Simulation summary

MoO2 (space group No. 136), on the lattice of PbO2 by DFT-r2SCAN -> lowest optical phonon at the zone centre (negative if imaginary) -135.5 cm⁻¹
Hg3Zn5S8 (space group No. 156) by Stillinger-Weber (force field) -> lowest optical phonon at the zone centre (negative if imaginary) 23.88 cm⁻¹